Computed values

We ran DFT (r2SCAN) on CaKP₃O₉ (space group No. 188) and found that its distance between the nearest phosphorus and oxygen atoms is 1.49 Å, its distance between the nearest calcium and oxygen atoms is 2.33 Å and its distance between the nearest potassium and oxygen atoms is 2.79 Å.
We ran r2SCAN+U on clinopyroxene NaGe₂VO₆ and found that its distance between the nearest germanium and oxygen atoms is 1.73 Å, its distance between the nearest vanadium and oxygen atoms is 1.94 Å and its distance between the nearest sodium and oxygen atoms is 2.40 Å.
When CuAlP2S6 (space group R3) is calculated with r2SCAN+rVV10, the distance between the nearest phosphorus and sulfur atoms is 2.03 Å, the distance between the nearest copper and sulfur atoms is 2.20 Å and the distance between the nearest aluminum and sulfur atoms is 2.39 Å.
When SiTe2 (space group P21/c) is calculated with r2SCAN+rVV10, the distance between the nearest silicon and tellurium atoms is 2.51 Å.
We ran r2SCAN+rVV10 on SrBaAs₆ (space group No. 8) and found that its closest As–As contact distance is 2.44 Å, its distance between the nearest strontium and arsenic atoms is 3.16 Å and its distance between the nearest barium and arsenic atoms is 3.22 Å.
When SrHfO3 (space group R-3c) is calculated with DFT (r2SCAN), the distance between the nearest hafnium and oxygen atoms is 2.08 Å and the distance between the nearest strontium and oxygen atoms is 2.54 Å.
When PdPb₂Cl₆ (space group No. 14) is calculated with r2SCAN+rVV10, the distance between the nearest palladium and chlorine atoms is 2.32 Å and the distance between the nearest lead and chlorine atoms is 2.82 Å.
When lithium calcium germanate (Li₂CaGeO₄) (space group No. 121) is calculated with DFT (r2SCAN), the distance between the nearest germanium and oxygen atoms is 1.76 Å, the distance between the nearest lithium and oxygen atoms is 1.96 Å and the distance between the nearest calcium and oxygen atoms is 2.37 Å.
When gadolinium zirconate (Gd₂Zr₂O₇) (space group No. 12) is calculated with DFT (r2SCAN), the distance between the nearest zirconium and oxygen atoms is 1.97 Å and the distance between the nearest gadolinium and oxygen atoms is 2.24 Å.
When Fe₂Ba₂OS₂F₂ (space group No. 139) is calculated with DFT (r2SCAN), the distance between the nearest iron and oxygen atoms is 2.05 Å, the distance between the nearest barium and fluorine atoms is 2.61 Å and the distance between the nearest iron and sulfur atoms is 2.63 Å.
When La₃SiN₄F (space group No. 62) is calculated with DFT (r2SCAN), the distance between the nearest silicon and nitrogen atoms is 1.73 Å, the distance between the nearest lanthanum and nitrogen atoms is 2.39 Å and the distance between the nearest lanthanum and fluorine atoms is 2.64 Å.
We ran DFT (r2SCAN) on Ta₂Pr₂O₇Cl₂ (space group No. 12) and found that its distance between the nearest tantalum and oxygen atoms is 1.91 Å, its distance between the nearest praseodymium and oxygen atoms is 2.44 Å and its distance between the nearest praseodymium and chlorine atoms is 2.88 Å.
When nickel disilicide (NiSi₂) (space group No. 225) is calculated with DFT (r2SCAN), the distance between the nearest nickel and silicon atoms is 2.33 Å.
We ran DFT (r2SCAN) on BaSnGe3O9 (space group P-6c2) and found that its distance between the nearest germanium and oxygen atoms is 1.73 Å, its distance between the nearest tin and oxygen atoms is 2.05 Å and its distance between the nearest barium and oxygen atoms is 2.80 Å.
When CeO (space group Fm-3m) is calculated with DFT (r2SCAN), the distance between the nearest cerium and oxygen atoms is 2.51 Å.
We ran r2SCAN+U on GdMoO4 (space group I41/amd) and found that its distance between the nearest molybdenum and oxygen atoms is 1.83 Å and its distance between the nearest gadolinium and oxygen atoms is 2.33 Å.
We ran DFT (r2SCAN) on Ga₂Ge₂O₇ (space group No. 12) and found that its distance between the nearest germanium and oxygen atoms is 1.70 Å and its distance between the nearest gallium and oxygen atoms is 1.93 Å.
When AgHgPS4 (space group Pc) is calculated with DFT (r2SCAN), the distance between the nearest phosphorus and sulfur atoms is 2.05 Å, the distance between the nearest silver and sulfur atoms is 2.56 Å and the distance between the nearest mercury and sulfur atoms is 2.56 Å.
When cubic barium calcium tungstate is calculated with DFT (r2SCAN), the distance between the nearest tungsten and oxygen atoms is 1.92 Å, the distance between the nearest calcium and oxygen atoms is 2.28 Å and the distance between the nearest barium and oxygen atoms is 2.98 Å.
When γ-zinc orthophosphate is calculated with DFT (r2SCAN), the distance between the nearest phosphorus and oxygen atoms is 1.53 Å and the distance between the nearest zinc and oxygen atoms is 1.93 Å.
When Ga₂CaBa₂P₄ (space group No. 12) is calculated with r2SCAN+rVV10, the distance between the nearest gallium and phosphorus atoms is 2.30 Å, the distance between the nearest calcium and phosphorus atoms is 2.88 Å and the distance between the nearest barium and phosphorus atoms is 3.22 Å.
When Pd₂Y₂O₇ (space group No. 227) is calculated with DFT (r2SCAN), the distance between the nearest palladium and oxygen atoms is 2.00 Å and the distance between the nearest yttrium and oxygen atoms is 2.20 Å.
When CASN (CaAlSiN₃) (space group No. 4) is calculated with DFT (r2SCAN), the distance between the nearest silicon and nitrogen atoms is 1.73 Å, the distance between the nearest aluminum and nitrogen atoms is 1.86 Å and the distance between the nearest calcium and nitrogen atoms is 2.41 Å.
When SnZnO₂ (space group No. 12) is calculated with DFT (r2SCAN), the distance between the nearest zinc and oxygen atoms is 1.93 Å and the distance between the nearest tin and oxygen atoms is 2.11 Å.
When Sr2Fe2OS2F2 (space group I4/mmm) is calculated with DFT (r2SCAN), the distance between the nearest iron and oxygen atoms is 2.01 Å, the distance between the nearest strontium and fluorine atoms is 2.47 Å and the distance between the nearest iron and sulfur atoms is 2.62 Å.
We ran DFT (r2SCAN) on yttrium palladium borocarbide (YPd₂B₂C) (space group No. 139) and found that its distance between the nearest boron and carbon atoms is 1.47 Å, its distance between the nearest palladium and boron atoms is 2.24 Å and its distance between the nearest yttrium and carbon atoms is 2.65 Å.
When MoSr₃O₆ (space group No. 148) is calculated with DFT (r2SCAN), the distance between the nearest molybdenum and oxygen atoms is 1.93 Å and the distance between the nearest strontium and oxygen atoms is 2.46 Å.
When CaCrF4 (space group I4/mcm) is calculated with r2SCAN+U, the distance between the nearest chromium and fluorine atoms is 1.98 Å and the distance between the nearest calcium and fluorine atoms is 2.35 Å.
When ZnCdS₂ (space group No. 122) is calculated with DFT (r2SCAN), the distance between the nearest zinc and sulfur atoms is 2.34 Å and the distance between the nearest cadmium and sulfur atoms is 2.54 Å.
When YCuSe2 (space group C2/m) is calculated with DFT (r2SCAN), the distance between the nearest copper and selenium atoms is 2.45 Å and the distance between the nearest yttrium and selenium atoms is 2.85 Å.
When SrBaAs₄ (space group No. 6) is calculated with r2SCAN+rVV10, the closest As–As contact distance is 2.52 Å, the distance between the nearest strontium and arsenic atoms is 3.16 Å and the distance between the nearest barium and arsenic atoms is 3.29 Å.
When V₂Zn₂BaO₈ (space group No. 147) is calculated with DFT (r2SCAN), the distance between the nearest vanadium and oxygen atoms is 1.66 Å, the distance between the nearest zinc and oxygen atoms is 1.89 Å and the distance between the nearest barium and oxygen atoms is 2.73 Å.